DFT results

Calculations on a Ga atom (bonded to 4 O; 3.53 Å from the defect) at interstitial H (charge -1; as H on metal; nearest metals Ga at 1.6 Å, Ga at 3.3 Å, Ga at 3.4 Å, Ga at 3.5 Å and Ga at 3.5 Å) in amorphous Ga-Zn-O with Ga:Zn = 2:1 with LAK on r2SCAN geometries (remark: such values missed their lab check; a learned potential made the glass; usually not the lowest form at this charge) yield a gallium-71 quadrupolar coupling C_Q of -14.6 MHz.

Calculations on a Ga atom (with a share of the trapped electrons; neighbours O at 1.86 and 1.98 Å; H at 1.63 Å; nearest metal Ga at 2.56 Å; 1.62 Å from the defect) at an O vacancy with one H 2.9 Å away (charge -1; as H on metal; the missing O was bonded to 3 Ga; the metals nearest to the vacant site are Ga at 1.5 Å, Ga at 1.6 Å, Ga at 2.1 Å, Ga at 3.1 Å and Ga at 3.5 Å) in amorphous Ga-Zn-O with Ga:Zn = 5:1 with r2SCAN (remark: such values missed their lab check; a learned potential made the glass; metals trap two of the electrons) yield a gallium-71 quadrupolar coupling C_Q of 21.3 MHz and an electric field gradient asymmetry parameter of 0.41.